First-principles data

At the DFT (r2SCAN) level, Co2CrSi (Fm-3m, #225) shows a mean density of states in a window of roughly ±0.2 eV centred on E_F of 0.458 states/eV per atom, an average electron speed at the Fermi level of 2.536 10⁵ m/s, a degree of spin polarisation around E_F of 99.92 % and a highest spin moment of any atom of 2.073 Bohr magnetons.